Simulation summary

r²SCAN run on ScGe in Cmcm, (010) surface finished: work function Φ = 2.78 eV
Slack's formula on r2SCAN's elastic constants run on Al4 Ge1 O8 in C2/m finished: κ_lat at room temperature from Slack's equation = 21.0 W m⁻¹ K⁻¹
r²SCAN run on Ac3 Cu2 Si4 in C2/m finished: crystallographic density Dx = 7.27 g/cm3, decomposition energy ΔEd (compound minus competing phases) = -9 meV per atom, cohesive energy = 4.79 eV/atom, density of states at the Fermi level = 0.45 per eV per atom
r2SCAN+rVV10 run on RbSr2BiO5 in P21/c finished: E_f = -2.05 eV/atom
DD-RSH-CAM with spin-orbit coupling run on InAl2N3 in P63mc finished: calculated excess of the smallest direct bandgap over the fundamental bandgap at the DD-RSH-CAM level = 0.00 eV
r2SCAN with the coupling to phonons run on Ga1 S3 Sc4 in P63/mmc, spin-orbit: if heavy finished: Sommerfeld coefficient γ (r2SCAN, SOC-corrected where applicable) = 15.65 mJ/(mol K²)
r²SCAN run on B2 Mn1 Ti2 in P4/mbm finished: E_f = -0.75 eV/atom
r²SCAN run on Fe1 Mo4 Ta5 in R-3m finished: B0 = 227 GPa
r2SCAN+rVV10, with independent particles run on NbRh8 in I4/mmm finished: optical constant k of the film at 365 nm = 4.64, optical constant n of the film at a wavelength of 365 nm = 2.00
r2SCAN+rVV10 run on BaAgTeF in P4/nmm finished: volume = 24.5 Å³ per atom
r2SCAN+rVV10 run on Ga1 Li1 O1 Sm2 in P4/mmm finished: E_f = -1.60 eV/atom
r²SCAN run on As2 Mg4 O9 in P-3c1 finished: r2SCAN-BTE κl ∥ a at room temperature = 10.83 W m⁻¹ K⁻¹, component of the lattice thermal conductivity tensor along b at room temperature (DFT-r2SCAN, BTE) = 10.83 W m⁻¹ K⁻¹, c-axis phonon thermal conductivity κph at room temperature (Boltzmann transport equation, r²SCAN meta-GGA) = 10.43 W m⁻¹ K⁻¹, thermal-conductivity-weighted median phonon mean free path at room temperature from r2SCAN BTE calculations = 48.6 nm, r2SCAN-BTE orientationally averaged lattice thermal conductivity at room temperature in the isotopically pure limit = 10.83 W m⁻¹ K⁻¹, four-phonon scattering fraction for heat-carrying modes at room temperature from the Boltzmann transport equation with r2SCAN = 3.9 %
PBE0 run on Hf1 O8 Zr3 in I-42m finished: calculated energy band gap = 6.62 eV
r²SCAN run on La7 O2 Pb3 in Cmmm finished: B0 = 62 GPa
r²SCAN run on Hg2 P4 Pb1 Si1 in I-4 finished: net magnetization = 0.00 μ_B/atom
r2SCAN+U run on Mn3 Ni2 O8 in R-3m finished: G = 38 GPa, modulus of elasticity in tension = 105 GPa